Cd3Te2S (P3m1) by r2SCAN+rVV10 => volume per atom 31.2 Å³ per atom